Computed values

Calculations on Feᵢ in alpha-Al₂O₃ in R3̄c (minimum-energy configuration at every charge state) with DD-r2SCAN (remark: the supercell may bias an open shell's anisotropy; not checked against measurements) yield a slope of the formation energy with tensile biaxial strain in the (001) plane (charge +3, Fermi level at the valence band top) of 89 meV/% and a slope of the formation energy with tensile strain under uniaxial stress along [100] (charge +3, Fermi level at the valence band top) of 31 meV/%.